First-principles data

Task: estimate the r²SCAN result for PtNi<sub>4</sub>Al<sub>5</sub> (P4/m) (under biaxial strain of -3% in the (001) plane).
Answer: strain normal to the (001) plane 5.520 %

Task: estimate the PBEsol result for FeSn<sub>4</sub> (P4/mcc) (under biaxial strain of +1% in the (001) plane).
Answer: strain normal to the (001) plane -0.863 %

Task: estimate the HSE06 result for CuGaSnSe<sub>4</sub> (I-4) (under biaxial strain of +2% in the (001) plane).
Answer: strain normal to the (001) plane -1.875 %

Task: estimate the r²SCAN result for Ni<sub>8</sub>CuRhAl<sub>10</sub> (I4/mmm) (under biaxial strain of +3% in the (001) plane).
Answer: strain normal to the (001) plane -3.583 %

Q: What does r²SCAN give for IrPtNi<sub>3</sub>Al<sub>5</sub> (P4mm) (under biaxial strain of +2.4% in the (001) plane)?
A: The strain normal to the (001) plane is -3.137 %.

Task: estimate the r²SCAN result for LaY<sub>2</sub>Co<sub>2</sub>B<sub>2</sub>O<sub>3</sub> (I4/mmm) (under biaxial strain of +0.5% in the (001) plane).
Answer: strain normal to the (001) plane -0.453 %

Q: What does r²SCAN give for Cd<sub>2</sub>InVAs<sub>4</sub> (I-4) (under biaxial strain of -0.75% in the (001) plane)?
A: The strain normal to the (001) plane is 1.054 %.

Task: estimate the r²SCAN result for Ba<sub>2</sub>TiSnS<sub>6</sub> (P4mm) (under biaxial strain of -2.4% in the (001) plane).
Answer: strain normal to the (001) plane 4.561 %

Task: estimate the r²SCAN result for scheelite-type BaWO<sub>4</sub> (I4<sub>1</sub>/a) (under biaxial strain of -0.75% in the (001) plane).
Answer: strain normal to the (001) plane 0.795 %

Q: What does r²SCAN give for Ti<sub>2</sub>CuAl<sub>2</sub> (I4mm) (under biaxial strain of +1% in the (001) plane)?
A: The strain normal to the (001) plane is -0.988 %.

Q: What does PBEsol give for MnPd<sub>5</sub>As (P4/mmm) (under biaxial strain of -2% in the (001) plane) (remark: not the ground state)?
A: The strain normal to the (001) plane is 2.376 %.

Q: What does r²SCAN give for ordered Mg<sub>0.4</sub>Hg<sub>0.4</sub>Zn<sub>0.2</sub>Te (I-4m2) (under biaxial strain of +1% in the (001) plane)?
A: The strain normal to the (001) plane is -1.320 %.

Q: What does r²SCAN give for PdCuAsO (P4/nmm) (under biaxial strain of +1.5% in the (001) plane)?
A: The strain normal to the (001) plane is -1.698 %.

Q: What does r²SCAN give for Ti<sub>4</sub>RuFe<sub>3</sub> (I4/mmm) (under biaxial strain of -2.25% in the (001) plane)?
A: The strain normal to the (001) plane is 1.212 %.

Task: estimate the r²SCAN result for Pb<sub>3</sub>Ge<sub>2</sub>Sn (I-4m2) (under biaxial strain of -0.75% in the (001) plane).
Answer: strain normal to the (001) plane 0.940 %

Task: estimate the r²SCAN result for CoB (I4<sub>1</sub>/amd) (under biaxial strain of +0.5% in the (001) plane).
Answer: strain normal to the (001) plane -0.382 %

Q: What does PBEsol give for Fe2WCSn (P4/mmm) (+2% biaxial strain in the (001) plane)?
A: The strain normal to the (001) plane is -0.712 %.

Q: What does r²SCAN give for ordered MgSn<sub>0.5</sub>Si<sub>0.5</sub>N<sub>2</sub> (I-4) (under biaxial strain of -1.5% in the (001) plane)?
A: The strain normal to the (001) plane is 1.920 %.

Task: estimate the PBEsol result for Mn<sub>4</sub>FePtNi<sub>4</sub> (P4mm) (under biaxial strain of +1.6% in the (001) plane).
Answer: strain normal to the (001) plane -2.466 %

Task: estimate the PBEsol result for GdCoPb<sub>5</sub> (P4/mmm) (under biaxial strain of +1% in the (001) plane).
Answer: strain normal to the (001) plane -0.921 %

Q: What does r2SCAN+D3(BJ) give for Nb<sub>5</sub>Te<sub>2</sub> (I4/mmm) (under biaxial strain of -1% in the (001) plane)?
A: The strain normal to the (001) plane is 0.811 %.

Q: What does r²SCAN give for Zr<sub>4</sub>MoN<sub>4</sub> (I4/m) (under biaxial strain of -0.75% in the (001) plane)?
A: The strain normal to the (001) plane is 0.273 %.

Q: What does r²SCAN give for V5Pd (P4/mmm) (-0.8% biaxial strain in the (001) plane)?
A: The strain normal to the (001) plane is 0.876 %.

Q: What does HSE06 give for Sn<sub>3</sub>Ge<sub>3</sub>Se<sub>5</sub>Te (P4mm) (under biaxial strain of +1.6% in the (001) plane)?
A: The strain normal to the (001) plane is -0.196 %.